| Compound | Symmetry | System | Theory | Largest principal value of the r2SCAN BTE lattice thermal conductivity tensor at 350 K [W/m·K] | Direction-averaged phonon thermal conductivity of the isotopically pure crystal at 350 K from the Boltzmann transport equation with r2SCAN [W/m·K] | Relative weight of four-phonon processes in the scattering of heat-conducting phonons at 350 K (r2SCAN Boltzmann transport) [%] | Λ_50 at 350 K (phonon BTE, r2SCAN) [nm] | r2SCAN phonon thermal conductivity in the a direction at 350 K from Boltzmann transport theory [W/m·K] | r2SCAN lattice thermal conductivity κ_L in the b direction at 350 K from the phonon Boltzmann equation [W/m·K] |
|---|---|---|---|---|---|---|---|---|---|
| orthorhombic LuAP (LuAlO3) | No. 62 | temperature: 350 | r2SCAN | 9.62 | 9.25 | 6.1 | 68.3 | 8.57 | 9.62 |